Simulation summary

formula	space group	system	method	result
Na3FeAs2	Ibam	-	r2SCANh	largest atomic moment 3.47 μB; magnetisation 0.00 T
ScTiCN	P4/mmm	-	r2SCAN	density 4.59 g/cm³; cohesive energy 6.76 eV/atom; states at Fermi level 0.069 per eV per atom
Ag4Mn3V5S16	P1	-	r2SCAN+rVV10	largest atomic moment 3.36 μB; magnetisation 0.40 T; size of the spin polarisation at Fermi level 100 %; lead of parallel spins over the best other order 18 meV per magnetic atom
As2TeSe2	R-3m	-	r2SCAN+D4	density 5.69 g/cm³; states at Fermi level 0.021 per eV per atom
Ru4As3	Pnma	-	r2SCAN	net moment 0.0 μB per atom
Mg3B18C2	R-3m	-	r2SCAN	theoretical band gap 1.6 eV
RbPO3	C2/c	-	r2SCAN	bulk modulus 37 GPa
Zn2(CO3)S	Pccn	-	r2SCAN+rVV10	energy of formation -1.4 eV per atom
Li2MnSn3O8(01-12) slab	R-3m	-	r2SCAN+U	surface energy 1.1 J/m²
Mg2GeSiO6	I4_1/acd	non-spin-polarized	r2SCAN+U+rVV10	theoretical band gap 4.8 eV
RuAl2Sn4	Pmma	-	r2SCAN	energy of formation -0.2 eV per atom
HfFe4As2	P4_2/mnm	-	r2SCAN	largest atomic moment 2.59 μB; magnetisation 1.16 T; size of the spin polarisation at Fermi level 58 %; lead of parallel spins over the best other order 57.1 meV per magnetic atom
Y6MnTe2	P-62m	j: 0.95, double counting: fixed, bands: r2scan, kelvin: 600	r2SCAN+DMFT at 600 K with J = 0.95 eV and a fixed double counting, paramagnetic	paramagnet's gap by DMFT 0.0 eV; paramagnet's largest lasting local moment along one axis by DMFT 2.69 μB; largest instantaneous local moment along one axis by DMFT 3.20 μB
NaSbO3	Pm-3m	-	r2SCANh	net moment 0.0 μB per atom
ScZr3N5	R3	non-spin-polarized	r2SCAN	density 6.25 g/cm³; cohesive energy 6.69 eV/atom
InGe2	I4_1/amd	-	r2SCAN	density 5.43 g/cm³; energy above competing phases 115 meV/atom; cohesive energy 3.27 eV/atom; states at Fermi level 0.26 per eV per atom
BaCdPF	P6_3mc	-	r2SCAN	shear modulus 27 GPa; Young's modulus 70 GPa
Cr2InAs3	P-3m1	-	r2SCAN+rVV10	volume 19 Å³ per atom
NiReO4	I4_1md	-	r2SCAN+U	density 8.06 g/cm³; states at Fermi level 0.328 per eV per atom
NdRu2O5	C2/c	-	r2SCAN	density 7.81 g/cm³; energy above competing phases 64 meV/atom; states at Fermi level 0.21 per eV per atom
CuCF6	I4/mcm	-	r2SCAN+rVV10	volume 13 Å³ per atom
Th3P2N2	R-3m	-	r2SCAN	energy of formation -1.9 eV per atom
ErFe4B	P6/mmm	-	r2SCAN	density 8.64 g/cm³; energy above competing phases 6 meV/atom; states at Fermi level 0.38 per eV per atom
TaV5C3	C2/m	-	r2SCAN	energy of formation -0.5 eV per atom